{"compound": "alpha-quartz SiO2", "space_group": "P3221", "system": "interstitial O, charge -2", "method": "DFT-r2SCAN", "remark": "such values missed their lab check", "initial-state O 1s binding-energy shift from the perfect crystal (one atom 3.0 Å from the defect's centre) [eV]": -2.45, "initial-state O 1s binding-energy shift from the perfect crystal (one atom 3.1 Å from the defect's centre, the 3rd highest in value of 3 sorts there) [eV]": -2.63, "initial-state O 1s binding-energy shift from the perfect crystal (one atom 3.1 Å from the defect's centre, the 2nd highest in value of 3 sorts there) [eV]": -1.67, "initial-state O 1s binding-energy shift from the perfect crystal (one atom 3.1 Å from the defect's centre, the highest in value of 3 sorts there) [eV]": -1.47, "initial-state O 1s binding-energy shift from the perfect crystal (one atom 3.4 Å from the defect's centre) [eV]": -1.47, "initial-state O 1s binding-energy shift from the perfect crystal (one atom 3.5 Å from the defect's centre) [eV]": -2.91}
{"compound": "0.25 ML O(hcp)/Ru(0001)-(2×2)", "system": "surface Ru atom (bonded to 9 Ru, and to C of the adsorbate; 1.2 Å below the adsorbate-free surface's top heavy atom) beside the adsorbed product of the step Pt(MeCp)Me3 → Pt(MeCp)Me2* + Me*, at a coverage of 0.99/nm²", "method": "r2SCAN ΔSCF on r2SCAN+rVV10 geometries", "remark": "its lab check passed, but had no case like this; the product may have lower forms", "core-level Ru 3d5/2 binding energy (from the Fermi level, calibrated to one measured line) [eV]": 279.61, "core-level Ru 3d5/2 binding-energy shift (relative to the substrate's own line) [eV]": -0.38, "initial-state part of the Ru 3d5/2 shift (relative to the substrate's own line) [eV]": -0.35, "final-state (screening) part of the Ru 3d5/2 shift (relative to the substrate's own line) [eV]": -0.03}
{"compound": "gaseous V(NMe2)", "system": "name: (dimethylamido)vanadium", "method": "binary-encounter-Bethe (BEB) theory on Hartree-Fock orbitals with an ωB97M-V threshold", "remark": "not checked against measurements; Hartree-Fock's electronic state may differ from DFT's", "total electron-impact ionization cross section at 8 eV [Å²]": 0.655, "total electron-impact ionization cross section at 10 eV [Å²]": 1.45, "total electron-impact ionization cross section at 12 eV [Å²]": 2.25, "total electron-impact ionization cross section at 15 eV [Å²]": 3.58, "total electron-impact ionization cross section at 20 eV [Å²]": 6.02, "total electron-impact ionization cross section at 30 eV [Å²]": 9.31}
{"compound": "amorphous 3:1:2 indium-gallium-zinc oxide", "system": "O atom (bonded to 2 In, 1 Ga and 1 Zn; 2.86 Å from the defect) at an O vacancy holding two H (charge 0; as two H on metals; the missing O was bonded to 2 In and 1 Ga; nearest metals In at 1.8 Å, Ga at 2.1 Å, In at 2.4 Å, Ga at 3.1 Å and Zn at 3.4 Å)", "method": "DFT-r2SCAN", "remark": "not checked against measurements; a learned potential made the glass; includes a lasting rearrangement of the glass; with the core hole its sign may differ", "initial-state O 1s binding-energy shift (relative to its element's mean in the defect-free film) [eV]": -0.25, "initial-state O 1s binding-energy shift (relative to the same atom without the defect) [eV]": 0.03}